Calculated properties

We ran r2SCAN with a full core hole on an O atom (neighbours Ga at 1.95 Å (which has 4 O), Zn at 2.11 Å (4 O), Zn at 2.17 Å (5 O), In at 2.20 Å (5 O); 2.24 Å from the defect) at an O vacancy (charge +2; the missing O was bonded to 1 In, 1 Ga and 2 Zn; nearest metals Zn at 1.9 Å, Ga at 2.4 Å, Zn at 2.5 Å, In at 2.6 Å and Ga at 3.4 Å) in non-crystalline InGaZnO4 (1 eV broadening, energies calibrated against the measured ZnO peak) (remark: such values missed their lab check; a learned potential made the glass; includes a lasting rearrangement of the glass) and found that its onset energy of the oxygen K-edge NEXAFS spectrum at the 0.25 Mb level is 532.29 eV, its spectral centroid E_c of the oxygen K-edge absorption in the range 528 to 548 eV is 538.11 eV, its O K-edge XANES peak energy (peak 1 of 2) is 533.9 eV and its hν at the 2nd of 2 O K-edge absorption maxima is 540.5 eV.